At the GGA-PBEsol level, a neutral Co-on-Zr antisite in CoIrZr<sub>2</sub> (R-3m) (32-atom cell, from the pure elements) shows an E<sub>form</sub> of 1.84 eV. According to r2SCAN+SOC, a neutral Ag-site vacancy in CuAgYMg (F-43m) (32-atom cell, from the pure elements) has an E<sub>form</sub> of 0.66 eV. At the HSE level, a neutral Ir-on-vanadium antisite in CoIr<sub>2</sub>V (P4/mmm) (32-atom cell, from the pure elements) (remark: doubtful: it includes the strain energy of another functional's geometry) shows an E<sub>form</sub> of 3.03 eV. At the r²SCAN level, neutral B in an interstitial position in In<sub>3</sub>Ca (P6<sub>3</sub>/mmc) (24-atom cell, Ca-rich) shows an E<sub>form</sub> of 1.93 eV. At the GGA-PBEsol level, a neutral Sc-on-Cu antisite in GaCuHfSc (F-43m) (32-atom cell, from the pure elements) shows an E<sub>form</sub> of 0.88 eV. At the GGA-PBEsol level, a neutral H vacancy in CsH (P63/mmc) (36-atom cell, Cs-rich) shows an E<sub>form</sub> of 0.43 eV. At the GGA-PBEsol level, neutral H in an interstitial position in In<sub>2</sub>Ag<sub>3</sub>Au<sub>8</sub> (Cmmm) (26-atom cell, from the pure elements) shows an E<sub>form</sub> of 0.43 eV. According to GGA-PBEsol, neutral interstitial Ge in Pt<sub>4</sub>La<sub>3</sub>Ge<sub>4</sub> (Immm) (33-atom cell, from the pure elements) has an E<sub>form</sub> of 1.42 eV. At the GGA-PBEsol level, neutral interstitial In in Al<sub>2</sub>Ga<sub>5</sub>InN<sub>8</sub> (P-42m) (32-atom cell, from the pure elements) shows an E<sub>form</sub> of 9.44 eV. At the vdW-DF3-opt1 level, a neutral Sb-site vacancy (site 1 of 3) in Ga<sub>7</sub>P<sub>2</sub>As<sub>2</sub>Sb<sub>3</sub> (Cm) (42-atom cell, from the pure elements) (remark: doubtful: it includes the strain energy of another functional's geometry) shows an E<sub>form</sub> of 1.61 eV. According to GGA-PBEsol, a neutral H interstitial in Nb10Ga3Sn3 (P1) (32-atom cell, from the pure elements) has an E<sub>form</sub> of -0.47 eV. At the MACE-MPA-0 (machine-learned potential) level, a neutral Pb interstitial in Mg4PbP2As2 (P4/mmm) (36-atom cell, from the pure elements) shows an E<sub>form</sub> of 2.12 eV. At the TM level, neutral Kr in an interstitial position in Ga<sub>2</sub>Sr<sub>2</sub>Ge (C2/m) (30-atom cell, from the pure elements) (remark: doubtful: it includes the strain energy of another functional's geometry) shows an E<sub>form</sub> of 3.00 eV. According to HSE, a neutral Ca-on-Se antisite (next to 6 La) in La<sub>3</sub>CaSe<sub>4</sub> (Pm-3m) (32-atom cell, from the pure elements) (remark: doubtful: it includes the strain energy of another functional's geometry) has an E<sub>form</sub> of 7.40 eV. At the HSE06+D3(BJ) level, neutral H in an interstitial position in TiZr<sub>2</sub>Se<sub>6</sub> (P-3m1) (36-atom cell, from the pure elements) (remark: doubtful: it includes the strain energy of another functional's geometry) shows an E<sub>form</sub> of 2.54 eV. According to r²SCAN, a neutral O-site vacancy (site 3 of 4) in Ti<sub>5</sub>Ba<sub>2</sub>O<sub>9</sub> (P4/mmm) (32-atom cell, from the pure elements) has an E<sub>form</sub> of 5.74 eV.